First-principles data

- Pt4NiAg (101) surface (P4/mmm), 10.7 Å film: EAM (force field) surface energy per unit area 2.4 J m⁻²
- BaN3Cl (P21/m), neutral N-on-Cl antisite, 30-atom cell: DFT (r2SCAN) total magnetic moment per cell 2 μ_B, maximum local spin moment 1.812 μ_B